Formula, Symmetry, Case, Functional, Density of states N(E) averaged over approximately EF ± 0.4 eV [states/eV per atom]
NbVW2Si2C6, Cm, -, DFT-PBEsol, 0.373
Mg2Sc2Ag3, R-3m, "tungsten substitutional on scandium, site fraction 1/8", HSE12, 0.427
Ba2CaAu, R3m, "rubidium substitutional on barium (12-fold site), doped with 12.5% rubidium", vdW-DF-C09, 0.843
Pt5PbSi, P4/mmm, "bismuth substitutional on silicon, site fraction 1/4", DFT-PBEsol, 0.262